First-principles data

AlB2 (space group No. 191), +1% strain applied along the [1-100] axis
functional: DFT-r2SCAN
DOS within ~0.2 eV of EF: 0.116 states/eV per atom
E_strained − E_unstrained: 1.575 meV/atom
axial stress under uniaxial loading (tensile positive): 5.764 GPa

HfV5 (space group No. 65)
functional: BEEF-vdW
DOS within ~0.2 eV of EF: 1.766 states/eV per atom

Ag3SF2 (space group No. 71)
functional: DFT-PBEsol
DOS within ~0.2 eV of EF: 0.282 states/eV per atom

Sc2Ni6B (space group No. 225)
functional: rMS-RPBEl
DOS within ~0.2 eV of EF: 0.694 states/eV per atom

WPt2Se4STe (space group No. 8)
functional: DFT-r2SCAN
DOS within ~0.2 eV of EF: 0.359 states/eV per atom

ZnSc2O (space group No. 166), with the lattice vectors of MgSc2O
functional: DFT-PBEsol
DOS within ~0.2 eV of EF: 0.702 states/eV per atom
average band velocity magnitude at EF: 2.822 10⁵ m/s
isotropic shear modulus μ (Hill approximation): 34.69 GPa
polycrystalline Young's modulus (Hill): 85.63 GPa
elastic stiffness coefficient c11: 141.1 GPa
elastic stiffness coefficient c12: 26.23 GPa

ordered In0.5Ga0.5Sb (space group No. 123)
functional: DFT-r2SCAN
DOS within ~0.2 eV of EF: 0.540 states/eV per atom
average band velocity magnitude at EF: 8.983 10⁵ m/s

PbIn2O4 (space group No. 166)
functional: r²SCAN+rVV10
DOS within ~0.2 eV of EF: 0.115 states/eV per atom

TiTa2Ge2 (space group No. 127), shear strain of +2.25% between the [001] and [100] directions
functional: DFT-r2SCAN
DOS within ~0.2 eV of EF: 0.298 states/eV per atom
E_strained − E_unstrained: 3.374 meV/atom
σ_shear: 2.960 GPa

B2 MnPd (space group Pm-3m), -2.4% biaxial strain in the (001) plane
functional: WC
remark: not the ground state
DOS within ~0.2 eV of EF: 0.532 states/eV per atom
average band velocity magnitude at EF: 4.864 10⁵ m/s
DOS spin polarization near EF: -52.88 %
highest spin moment of any atom: 3.790 μB
magnetocrystalline anisotropy energy E_MCA (positive favors an easy axis): -0.064 meV/atom
magneto-crystalline anisotropy energy (MAE) per volume (positive values favour an easy axis): -0.698 MJ/m³
observed: unstrained MnPd (P4/mmm): ordered moment 4.4 μB (for Mn, neutron diffraction)

Ba2BiVN4 (space group No. 99), at p = 16 GPa
functional: DFT-r2SCAN
DOS within ~0.2 eV of EF: 0.191 states/eV per atom

Cu2PbS2Te (space group No. 44), at p = 1.5 GPa
functional: DFT-PBEsol
DOS within ~0.2 eV of EF: 0.708 states/eV per atom

Ni3Sn (space group No. 194)
functional: DFT-PBEsol
DOS within ~0.2 eV of EF: 0.594 states/eV per atom

L12 Pt3Sn (space group Pm-3m), +1% uniaxial strain along [111]
functional: revTPSS
DOS within ~0.2 eV of EF: 0.306 states/eV per atom
average band velocity magnitude at EF: 3.107 10⁵ m/s
E_strained − E_unstrained: 1.109 meV/atom
axial stress under uniaxial loading (tensile positive): 2.267 GPa

Co3Pt2PdNi2 (space group Pmmm), +2.4% uniaxial strain along [001]
functional: DFT-r2SCAN
DOS within ~0.2 eV of EF: 0.802 states/eV per atom
DOS spin polarization near EF: -63.50 %
highest spin moment of any atom: 2.157 μB
E_strained − E_unstrained: 3.599 meV/atom
axial stress under uniaxial loading (tensile positive): 3.987 GPa

TiSeTe (space group No. 11), with the lattice vectors of HfSeTe
functional: optB88-vdW
DOS within ~0.2 eV of EF: 0.447 states/eV per atom